ωB97M-V/SMD//B3LYP-D4 run on wet-chemical Si-Si bond oxidation by aqueous peracetic acid in a Si(SiH₃)(OH)F-SiH₃ cluster representing silicon, 3 further explicit waters, etchant at 1 mol/L, multistep oxidation (remark: this method missed its lab check) finished: Gibbs free energy of the reactant complex relative to the separated reactants at 25 °C = 17.4 kJ mol⁻¹, G(TS1) − G(separated reactants) for Si–O bond formation with H transfer at 25 °C = 45.7 kJ mol⁻¹, free energy of the adduct intermediate relative to the isolated reactants at 25 °C = 45.2 kJ mol⁻¹, TS2 free energy at 25 °C referenced to infinitely separated reactants (Si-O bond making, Si-Si and O-O bond breaking) = 61.5 kJ mol⁻¹, ΔG of the product complex vs. separated reactants (25 °C) = -536.1 kJ mol⁻¹
harmonic transition-state theory on rev-vdW-DF2 run on dissociation of cyclo[CH₂CH₂CH₂CHCHCH]* into chd* and H* on the Ni(111) surface, chd: 1,3-cyclohexadiene (remark: this method missed its lab check on barriers) finished: log10 of the forward rate coefficient in s⁻¹ at 200 °C = 8.6, log10 of the forward rate coefficient in s⁻¹ at 300 °C = 9.4, log10 of the forward rate coefficient in s⁻¹ at 400 °C = 10.0, log₁₀(k_−1/s⁻¹), reverse step, per site with θ = 1 for each reacting adsorbate, T = 300 °C = 7.4
PBE0-D4//rev-vdW-DF2 run on solid Ru(C14H15)(C5Me5) (C14H15 has SMILES Cc1c2c(c(C)[c-]3cccc13)CCC2), molecular crystal, space group P-1, 2 formula units per primitive cell (remark: the same calculation in rev-vdW-DF2 missed its lab check on differences between like compounds) finished: electronic energy change on sublimation (no vibrational terms) = 116.5 kJ mol⁻¹, ΔH_sub(298 K) estimated as ΔE_static − 2RT = 111.5 kJ mol⁻¹, D4 vdW part of the vibrationless sublimation energy = 136.2 kJ mol⁻¹
HSE06-D3(BJ)//r2SCAN+rVV10 run on GaF3(01-12) at its fivefold site, ligand transfer F* + SiHCl(CH3)2 → Cl* + SiHF(CH3)2, which hands Cl to a top Ga atom (originally bonded to 5 F), 2.01 nm² cell (remark: not checked against measurements) finished: binding energy of the reactant on the surface before reaction (negative if bound) = -1.05 eV, ΔE from separated reactants to adsorbed products, prior to desorption = -1.25 eV
transition-state theory on r2SCAN+rVV10 run on (0001) face of β-Si₃N₄ bearing 6.0 NH₂ and 6.0 NH per 100 Å², reaction N-H* + SiH2(NEt2)2 → N-SiH(NEt2)2* + H2 (first ligand exchange), 1.50 nm² cell (remark: this method missed its lab check on barriers) finished: log10 k for the surface reaction of the adsorbed reactant (k in s⁻¹, 100 °C) = -5.5, log10 k for the surface reaction of the adsorbed reactant (k in s⁻¹, 200 °C) = -1.8, log10 k for the surface reaction of the adsorbed reactant (k in s⁻¹, 300 °C) = 0.6, log10 k for the surface reaction of the adsorbed reactant (k in s⁻¹, 400 °C) = 2.3
HSE06 (relaxed in HSE06) run on H_i in a-In-Ga-O (In:Ga = 1:1), 180-atom sample no. 6, Fermi level at the conduction band minimum, against ½H2 (remark: a learned potential made the glass; the activation energy is too high, to judge by measurements) finished: formation energy of the most stable site plus percolation barrier for migration, charge +1 = 0.50 eV
TASK on r2SCAN+rVV10 geometries run on short-circuited metal-insulator-metal stack (metal: Pt(111), insulator: wurtzite Al₀.₆₇Sc₀.₃₃N(0001)), 8 cation planes thick, ordered alloy with zigzag chains of the rarer cation, fcc Pt strained to fit the film, single domain, with 1 N added for each outermost cation at its top interface, at the top electrode (remark: the same calculation in r2SCAN+rVV10 missed its lab check; an interface reacted; includes any change in the interface's bonding) finished: Δφ_Bn on switching P from pointing toward the electrode to pointing away from it = 0.58 eV
transition-state theory on r2SCAN+rVV10 run on a-HfO₂ with an OH site density of 6.7 sites/nm², reaction [C6H5S]* + Hf(NMe2)4 → NMe2* + [C6H5S]Hf(NMe2)3 (Hf(NMe2)4 = tetrakis(dimethylamido)hafnium) at a full inhibitor layer of benzenethiol (bound by PhSH + OH* → C6H5S* + H2O; 4.2 per nm²), 1.19 nm² cell, gas at 10 Pa (remark: not checked against measurements; from a constrained structure, not a true saddle; one patch of a glass that a learned potential made; with estimated vibrations) finished: log₁₀ of the net reaction rate per surface site (s⁻¹) at 150 °C, side reactions ignored = -28.2, log₁₀ of the net reaction rate per surface site (s⁻¹) at 250 °C, side reactions ignored = -24.3, log₁₀ of the net reaction rate per surface site (s⁻¹) at 350 °C, side reactions ignored = -21.6
HSE06 on r2SCAN+rVV10 geometries run on wurtzite GaN with 25% Sc on the cation sublattice, (0001) film at -3% biaxial strain, one quasi-random Ga36Sc12N48 cell, uniform polarization reversal through the layered hexagonal structure (remark: not checked against measurements) finished: transition-state energy for polarization switching, relative to the initial polar state = 555.5 meV per formula unit
r2SCAN+rVV10 run on single Ru atom adsorbed on the W(110) surface at a biaxial tensile strain of 3% (remark: not checked against measurements) finished: adatom migration barrier for hopping in the most favourable direction = 0.857 eV
ωB97M-V/C-PCM//B3LYP-D4 run on H₂O₂-induced oxidation in water of the Ge–Si linkage in a GeHF₂–SiH₃ cluster representing SiGe, 3 further explicit waters, etchant at 1 mol/L, multistep oxidation (remark: this method missed its lab check; the change with temperature is unreliable; ωB97M-V's barriers for Ge and SiGe are far above those from measured etch rates) finished: per-bond log10 TST rate (rate in s⁻¹) for 1 M etchant at T = 80 °C = -1.1
PBEsol + Boltzmann transport with a constant mean free path run on HfMo2 [P63/mmc], r2SCAN structure (remark: not checked against measurements) finished: relative resistivity change in a transverse magnetic field (orbital effect, averaged over three axes, B times mean free path of 100 T nm) = 1.9 %, relative resistivity change in a transverse magnetic field (orbital effect, averaged over three axes, B times mean free path of 1000 T nm) = 45 %, longitudinal orbital magnetoresistance Δρ/ρ at Bℓ = 100 T nm, averaged over three axes = 0.58 %, longitudinal orbital magnetoresistance Δρ/ρ at Bℓ = 1000 T nm, averaged over three axes = 7.3 %
HSE06 on r2SCAN geometries run on amorphous multicomponent oxide with In, Ga and Zn cations in a mole ratio of 1:3:2, O atom (bonded to 1 In, 1 Ga and 1 Zn; 3.24 Å from the defect) at an O vacancy (charge +2; the missing O was bonded to 1 In and 2 Ga; nearest metals Ga at 2.3 Å, In at 2.3 Å, Ga at 2.8 Å, Ga at 3.2 Å and Ga at 3.2 Å) (remark: such values missed their lab check; a learned potential made the glass) finished: C_Q (e²qQ/h) of ¹⁷O = 6.39 MHz
PBE0-D3(BJ)/SMD//B3LYP-D4 with 12 explicit outer waters run on the aqueous equilibrium [Co(H2O)6]²⁺ + NCS⁻ ⇌ [Co(NCS)(H2O)5]⁺ + H2O, ligand, in any protonation state: thiocyanate (remark: the same calculation in ωB97M-V/SMD missed its lab check; the method's mean absolute error on like measurements is 2.2 log units) finished: common logarithm of the equilibrium binding constant at 25 °C = 4.9
r2SCAN ΔSCF on r2SCAN+rVV10 geometries run on clean α-Al₂O₃(0001) surface, surface Al atom (bonded to 3 O, and to O of the adsorbate; 0.4 Å above the adsorbate-free surface's top heavy atom) beside reacted AlMe2(OiPr) (split into C4H10AlO (on Al and O) and CH3 (on Al)), coverage 0.73 per nm² (remark: its lab check passed, but had no case like this; its calibration, in a metal, may not carry over; other products may be lower) finished: Al 2p3/2 core-level binding energy (CLBE, from the surface's pre-adsorption vacuum level, aligned to one measured peak) = 78.93 eV
r2SCAN+rVV10 run on a free-standing (010) film of 2 cation layers cut from non-polar orthorhombic (Pbcn) Hf0.5Zr0.5O2, indexed on a 4.9 × 5.7 × 5.2 Å cell, Hf and Zr in alternate planes, bare (remark: not checked against measurements; it may have no barrier to the lower form; only metastable; the k-mesh can miss a band edge) finished: electron affinity from the bulk band edge for the surface with the higher vacuum level = 0.53 eV, electron affinity (EA) based on the bulk conduction band edge, on the side where the vacuum level is lower = 0.24 eV
r2SCAN+rVV10 run on Mn-doped antipolar orthorhombic Pbca ZrO₂ with 3.12% Mn on the cation sites and 1.56% charge-compensating O vacancies on the O sites, stress-free, one quasi-random Zr31MnO63 cell (remark: not checked against measurements) finished: minimum pseudocubic lattice parameter = 5.030 angstrom, intermediate pseudocubic lattice parameter = 5.096 angstrom, largest pseudocubic lattice parameter = 5.257 angstrom
rev-vdW-DF2 on r2SCAN+rVV10 geometries run on silicon-rich hydrogenated amorphous silicon nitride (SiN:H) with 13% H (modelled as Si52N56H16), one H2O molecule, at one cell's lowest site, centred 2.16 Å from the nearest atom of the undisturbed glass, closest contact H to N 1.86 Å (remark: not checked against measurements; the glass is a bond-switching model; for the intact gas, which may also react with the glass) finished: incorporation energy E_inc (free-gas reference, negative means bound) = -0.64 eV
transition-state theory on optB88-vdW//r2SCAN+rVV10 run on hydrogen-terminated silicon (110) surface with one H atom on each topmost Si, reaction Si-H* + BuSH → Si-SBu* + H2 (BuSH = butanethiol), 1.25 nm² cell, gas at 10 Pa (remark: r2SCAN+rVV10 missed its lab check on sticking probabilities; with estimated vibrations) finished: log₁₀ of the net reaction rate per surface site (s⁻¹) at 150 °C, side reactions ignored = -15.6, log₁₀ of the net reaction rate per surface site (s⁻¹) at 250 °C, side reactions ignored = -12.7, log₁₀ of the net reaction rate per surface site (s⁻¹) at 350 °C, side reactions ignored = -10.7, log₁₀ of the net reaction rate per surface site (s⁻¹) at 450 °C, side reactions ignored = -9.3
PBE0-D4//rev-vdW-DF2 run on gaseous Cr2F4O4 in the saturated vapor over solid CrO2F2, layered structure, space group P21/c, 4 formula units per primitive cell (remark: the same calculation in rev-vdW-DF2 missed its lab check on differences between like compounds; melting and decomposition are ignored; the volume may be wrong, to judge by measurements; the crystal's bond lengths may be wrong, to judge by measurements) finished: mole fraction in the saturated vapor at a total pressure of 1 Torr = 5.6e-28
PBE0-D3(BJ)/SMD//B3LYP-D4 run on the aqueous cleavage of the Si-H bond of SiH(SiH3)2-H (a cluster model of silicon) by OH⁻, 1 further explicit water, etchant at 1 mol/L, associative path (remark: this method missed its lab check; with so few waters the separated reactants lie too high, so the etchant seems too reactive) finished: Gibbs free energy of the reactant complex relative to the separated reactants at 25 °C = 26.7 kJ mol⁻¹, first transition-state free energy referenced to the reactants at infinite separation (silicon–oxygen bond formation, 25 °C) = 39.2 kJ mol⁻¹, free energy of the adduct intermediate relative to the isolated reactants at 25 °C = 7.8 kJ mol⁻¹, ΔG(separated reactants → TS2) for Si–H bond cleavage with transfer of H at 25 °C = 41.3 kJ mol⁻¹, ΔG of the product complex vs. separated reactants (25 °C) = -55.6 kJ mol⁻¹
HSE06 on r2SCAN geometries run on amorphous In-Ga-O with In:Ga = 1:5, O atom (bonded to 2 In and 2 Ga; 2.69 Å from the defect) at interstitial H (charge -1; as H on metal; nearest metals Ga at 1.7 Å, In at 2.3 Å, Ga at 2.5 Å, In at 2.8 Å and In at 3.1 Å) (remark: such values missed their lab check; a learned potential made the glass; usually not the lowest form at this charge) finished: C_Q (e²qQ/h) of ¹⁷O = 3.67 MHz
harmonic transition-state theory on r2SCAN+rVV10//rev-vdW-DF2 run on the reaction SiClI3* → SiI3* + Cl* on Si-terminated C49-TiSi2(021) (axes a < c < b) (remark: the same calculation in rev-vdW-DF2 missed its lab check on barriers; the path may rise further; only an estimate, as no saddle converged; further bonds break past the saddle) finished: log10 of the forward rate coefficient in s⁻¹ at 200 °C = 9.6, log10 of the forward rate coefficient in s⁻¹ at 300 °C = 10.1, log10 of the forward rate coefficient in s⁻¹ at 400 °C = 10.4, log10 of the fraction of gas-phase collisions with the surface that lead to reaction at 300 °C = -2.6
LAK on r2SCAN geometries run on amorphous multicomponent oxide with In, Ga and Zn cations in a mole ratio of 4:1:1, Zn atom (neighbours O at 1.91, 1.94, 2.05 and 2.08 Å; H at 1.99 Å; nearest metal In at 2.99 Å; 1.99 Å from the defect) at interstitial H (charge 0; as H on metal; nearest metals Zn at 2.0 Å, In at 2.2 Å, Zn at 2.6 Å, In at 2.8 Å and In at 3.1 Å) (remark: a learned potential made the glass; the structure isn't a minimum in HSE06; the isotropic part lacks core polarization; this form is never the stable one in HSE06) finished: isotropic value of the ⁶⁷Zn hyperfine A tensor = -43.9 MHz, smallest-magnitude ⁶⁷Zn A-tensor principal component = -38.5 MHz, principal ⁶⁷Zn HFCC (middle in magnitude) = -41.1 MHz, ⁶⁷Zn hyperfine principal value (largest in magnitude) = -52.1 MHz